| Compound | Space group | Theory | Hole mass (harmonic mean over directions) [m_e] |
|---|---|---|---|
| tetragonal Cd4ZnSeTe4 | I-4m2 | r²SCAN | 0.221 |